Calculated properties

When Mg on the Zn site next to a vacancy on the O sublattice in ZnGaInO$_{4}$ (space group #10) (with its cations ordered, on the O site with 3 In + 1 Zn neighbours at a mean 2.12 Å, net spin 0 μB at charge +2 and 1 μB at charge +1) is calculated with DD-r2SCAN + one-dimensional multiphonon theory with HSE06 coupling (remark: one charge is never the lowest (negative U); the pair isn't bound at some charges; from an extrapolated curve; near or past the s-wave limit, so it only shows fast capture; such values missed their lab check badly, and real capture can be far faster), the σ$_{n}$(T = 300 K) for direct multiphonon capture of an electron at a defect of charge +2 is 7.6e-12 cm².